Formula; Space group; Case; Theory; Mean density of states in a window of roughly ±0.4 eV centred on E_F [states/eV per atom]
PdIn; Pm-3m; Rh substituting for In, 6.25% Rh; MS0; 0.341